Computed values

Task: estimate the r2SCAN meta-GGA result for PdNi3Si4 in Pm (+2% biaxial strain in the (100) plane).
Answer: D(E) averaged from about 0.2 eV below to about 0.2 eV above E_F 0.314 states/eV per atom